Computed values

According to optB88-vdW//r2SCAN+rVV10, the reaction Ru(EtCp)* + H2 → RuH* + EtCpH on amorphous SiO2 (4.1 OH per nm²) after chemisorption of (ethylcyclopentadienyl)(pyrrolyl)ruthenium as O-Ru(EtCp)* at O-H* sites with release of pyrrole (in-plane cell area 1.45 nm²) (remark: not checked against measurements; from a constrained structure, not a true saddle; one patch of a glass that a learned potential made; the precursor's own reaction is doubtful; the reference surface relaxed to a lower form; the slab has a lower form) has a saddle-point energy relative to the isolated reactants of 0.76 eV.

At the optB88-vdW//r2SCAN+rVV10 level, the reaction HfCl4 → HfCl3* + Cl* at a full inhibitor layer of butanethiol (bound by BuSH → C4H9S* + ½ H2; 5.3 per nm²) on W(110) with a (2×1) overlayer of 0.5 ML O in threefold hollow sites (in-plane cell area 1.70 nm²) (remark: not checked against measurements; from a constrained structure, not a true saddle) shows a saddle-point energy relative to the isolated reactants of 4.34 eV and an E_TS − E_IS, with the adsorbed state as initial state (IS) of 4.85 eV.

At the rev-vdW-DF2//r2SCAN+rVV10 level, the reaction Hf(NMe2)4 → HfC8H24N4(H)* (in which the surface's O-H bond parts, with what it took from the surface in brackets; Hf(NMe2)4 = tetrakis(dimethylamido)hafnium) at a full inhibitor layer of 1-octanethiol (bound by OctSH + OH* → C8H17S* + H2O; 4.2 per nm²), less one molecule per cell, on amorphous HfO2 with 6.7 OH per nm² (1.19 nm² cell) (remark: not checked against measurements; from a constrained structure, not a true saddle; one patch of a glass that a learned potential made; the top may be a constrained point on the way into the layer) shows a saddle-point energy relative to the isolated reactants of 0.13 eV and an E_TS − E_IS, with the adsorbed state as initial state (IS) of 0.82 eV.

At the r2SCAN+rVV10 level, the reaction Hf(NMe2)4 → C8H23HfN4* + H* (by C-H scission; Hf(NMe2)4 = tetrakis(dimethylamido)hafnium) at a full inhibitor layer of 1-octanethiol (bound by OctSH → C8H17S* + ½ H2; 5.7 per nm²), less one molecule per cell, on bare Ru(0001) surface (in-plane cell area 1.57 nm²) (remark: not checked against measurements; from a constrained structure, not a true saddle; the reference layer relaxed to a lower form) shows a saddle-point energy relative to the isolated reactants of 2.39 eV, an E_TS − E_IS, with the adsorbed state as initial state (IS) of 3.01 eV and a transition-state destabilization by the inhibitor (positive if raised), inhibited minus uninhibited surface at their respective best sites of 5.96 eV.

At the optB88-vdW//r2SCAN+rVV10 level, the reaction RuCpEt(CO)2 → Ru(C5H5)Et(CO)* + CO* (RuCpEt(CO)2 = dicarbonyl(cyclopentadienyl)(ethyl)ruthenium) at a full inhibitor layer of acetylacetone (enol) (bound by Hacac → C5H7O2* + ½ H2; 3.4 per nm²) on clean TiN(100) (in-plane cell area 1.78 nm²) (remark: not checked against measurements; from a constrained structure, not a true saddle) shows a saddle-point energy relative to the isolated reactants of 3.53 eV and a transition-state destabilization by the inhibitor (positive if raised), inhibited minus uninhibited surface at their respective best sites of 4.03 eV.

According to r2SCAN+rVV10, the reaction Ru(acac)3 → C15H20O6Ru* + H* (by C-H scission; Ru(acac)3 = tris(acetylacetonato)ruthenium) on bare Cu(111) surface (in-plane cell area 1.48 nm²) (remark: this method missed its lab check on barriers) has a saddle-point energy relative to the isolated reactants of -0.44 eV.

According to rev-vdW-DF2//r2SCAN+rVV10, the reaction Hf(MeCp)2Me2 → Hf(MeCp)2Me* + Me* (Hf(MeCp)2Me2 = dimethylbis(methylcyclopentadienyl)hafnium) on bare Mo(110) surface (in-plane cell area 1.12 nm²) (remark: r2SCAN+rVV10 missed its lab check on barriers; from a constrained structure, not a true saddle) has a saddle-point energy relative to the isolated reactants of -1.18 eV.

At the r2SCAN+rVV10 level, the reaction O-H* + InMe3 → O-InMe2* + CH4 (InMe3 = trimethylindium) at a full inhibitor layer of aniline (bound by aniline + OH* → C6H6N* + H2O; 4.5 per nm²) on OH-terminated amorphous Al2O3 (7.2 OH nm⁻²) (in-plane cell area 1.11 nm²) (remark: not checked against measurements; one patch of a glass that a learned potential made; the slab has a lower form) shows a saddle-point energy relative to the isolated reactants of 0.88 eV, an E_TS − E_IS, with the adsorbed state as initial state (IS) of 1.40 eV, a transition-state destabilization by the inhibitor (positive if raised), inhibited minus uninhibited surface at their respective best sites of 1.82 eV, a ΔE_r for forming the adsorbed products from the non-interacting reactants of 0.13 eV and an overall reaction energy, separated reactants to separated products of -1.55 eV.